Simulation summary

| crystal | space group | theory | result |
|---|---|---|---|
| PdSbSe4 | C2/m | r²SCAN+rVV10 | exfoliation energy 21.4 meV/Å²; energy per atom required to isolate a layer from the bulk 86 meV atom⁻¹; exfoliation energy from a more stable stacking 23.6 meV/Å²; monolayer density of states at the Fermi level 0.45 per eV per atom; work function W of the 2D sheet 5.09 eV |
| TlTaOBr2Cl2 | #5 | r²SCAN+rVV10 | exfoliation energy 15.0 meV/Å²; energy per atom required to isolate a layer from the bulk 63 meV atom⁻¹; monolayer ionization potential 7.16 eV |
| La3As2 | #166 | r²SCAN+rVV10 | exfoliation energy 79.8 meV/Å²; energy per atom required to isolate a layer from the bulk 257 meV atom⁻¹; monolayer density of states at the Fermi level 0.92 per eV per atom; work function W of the 2D sheet 3.19 eV; monolayer thickness between outermost atomic centers 6.89 Å |
| CdMn2Cl6 | #12 | r²SCAN+U+rVV10 | exfoliation energy 12.2 meV/Å²; energy per atom required to isolate a layer from the bulk 49 meV atom⁻¹; monolayer ionization potential 7.41 eV; electron affinity of the monolayer 3.25 eV; monolayer thickness between outermost atomic centers 2.87 Å |
| AuRhCl4 | #15 | r²SCAN+rVV10 | exfoliation energy 10.6 meV/Å²; energy per atom required to isolate a layer from the bulk 35 meV atom⁻¹; exfoliation energy from a more stable stacking 21.3 meV/Å² |
| SnSe2 | #186 | r²SCAN+rVV10 | exfoliation energy 17.1 meV/Å²; energy per atom required to isolate a layer from the bulk 72 meV atom⁻¹; monolayer ionization potential 6.33 eV |
| LiVI4 | #2 | r²SCAN+U+rVV10 | exfoliation energy 13.7 meV/Å²; energy per atom required to isolate a layer from the bulk 66 meV atom⁻¹; monolayer ionization potential 6.23 eV |
| C3H6Br2Cu2N6 | #11 | r²SCAN+rVV10 | exfoliation energy 15.2 meV/Å²; energy per atom required to isolate a layer from the bulk 24 meV atom⁻¹; monolayer ionization potential 4.36 eV; electron affinity of the monolayer 1.47 eV; monolayer thickness between outermost atomic centers 7.43 Å |
| Cr3SeI6Br | #156 | r²SCAN+U+rVV10 | exfoliation energy 15.7 meV/Å²; energy per atom required to isolate a layer from the bulk 74 meV atom⁻¹; vacuum level difference between the two sides of the monolayer 0.16 eV |
| MnTeS | #156 | r²SCAN+rVV10 | exfoliation energy 25.7 meV/Å²; energy per atom required to isolate a layer from the bulk 97 meV atom⁻¹; monolayer density of states at the Fermi level 0.28 per eV per atom; vacuum level difference between the two sides of the monolayer 1.27 eV; M_tot (monolayer) 3.18 μB per formula unit |
| InGe6Te8 | #148 | r²SCAN+rVV10 | exfoliation energy 21.0 meV/Å²; energy per atom required to isolate a layer from the bulk 115 meV atom⁻¹; monolayer density of states at the Fermi level 0.83 per eV per atom; work function W of the 2D sheet 5.16 eV; monolayer thickness between outermost atomic centers 3.41 Å |
| BaSrRhGe | #160 | r²SCAN+rVV10 | exfoliation energy 38.5 meV/Å²; energy per atom required to isolate a layer from the bulk 155 meV atom⁻¹; monolayer density of states at the Fermi level 0.70 per eV per atom; vacuum level difference between the two sides of the monolayer 0.07 eV; M_tot (monolayer) 0.43 μB per formula unit |
| TaTe4I | P-1 | r²SCAN+rVV10 | exfoliation energy 18.2 meV/Å²; energy per atom required to isolate a layer from the bulk 87 meV atom⁻¹; monolayer ionization potential 5.34 eV |
| PdSiTe4 | #12 | r²SCAN+rVV10 | exfoliation energy 26.9 meV/Å²; energy per atom required to isolate a layer from the bulk 117 meV atom⁻¹; work function W of the 2D sheet 4.94 eV; monolayer thickness between outermost atomic centers 3.12 Å; center-to-center distance between adjacent layers in the bulk 5.99 Å |
| InSe3 | P1 | r²SCAN+rVV10 | exfoliation energy 17.8 meV/Å²; energy per atom required to isolate a layer from the bulk 80 meV atom⁻¹; vacuum level difference between the two sides of the monolayer 0.08 eV; monolayer thickness between outermost atomic centers 4.63 Å |
| Y3As2 | #164 | r²SCAN+rVV10 | exfoliation energy 113.1 meV/Å²; energy per atom required to isolate a layer from the bulk 323 meV atom⁻¹; monolayer density of states at the Fermi level 0.40 per eV per atom; work function W of the 2D sheet 3.40 eV; M_tot (monolayer) 2.08 μB per formula unit |
| Mn2PtSe6 | C2/m | r²SCAN+rVV10 | exfoliation energy 19.5 meV/Å²; energy per atom required to isolate a layer from the bulk 73 meV atom⁻¹; exfoliation energy from a more stable stacking 20.1 meV/Å² |
| In2Te3 | Cm | r²SCAN+rVV10 | exfoliation energy 17.1 meV/Å²; energy per atom required to isolate a layer from the bulk 55 meV atom⁻¹; vacuum level difference between the two sides of the monolayer 0.23 eV |
| CoPt3Se8 | R-3m | r²SCAN+rVV10 | exfoliation energy 27.7 meV/Å²; energy per atom required to isolate a layer from the bulk 107 meV atom⁻¹; exfoliation energy from a more stable stacking 36.0 meV/Å²; monolayer density of states at the Fermi level 0.62 per eV per atom; work function W of the 2D sheet 5.80 eV |
| ZrSe2I2 | #12 | r²SCAN+rVV10 | exfoliation energy 13.0 meV/Å²; energy per atom required to isolate a layer from the bulk 60 meV atom⁻¹; monolayer ionization potential 6.08 eV |
| Bi2OSe2 | #129 | r²SCAN+rVV10 | exfoliation energy 33.8 meV/Å²; energy per atom required to isolate a layer from the bulk 55 meV atom⁻¹; monolayer ionization potential 5.24 eV |
| Sr6GaN | #12 | r²SCAN+rVV10 | exfoliation energy 48.9 meV/Å²; energy per atom required to isolate a layer from the bulk 317 meV atom⁻¹; monolayer density of states at the Fermi level 0.67 per eV per atom; work function W of the 2D sheet 2.84 eV; M_tot (monolayer) 0.67 μB per formula unit |
| NbTe3 | P21/m | r²SCAN+rVV10 | exfoliation energy 27.5 meV/Å²; energy per atom required to isolate a layer from the bulk 75 meV atom⁻¹; monolayer density of states at the Fermi level 0.37 per eV per atom; work function W of the 2D sheet 4.42 eV; monolayer thickness between outermost atomic centers 6.67 Å |
| Ba8Pt3As | #166 | r²SCAN+rVV10 | exfoliation energy 33.1 meV/Å²; energy per atom required to isolate a layer from the bulk 205 meV atom⁻¹; monolayer density of states at the Fermi level 0.90 per eV per atom; work function W of the 2D sheet 2.61 eV; M_tot (monolayer) 2.66 μB per formula unit |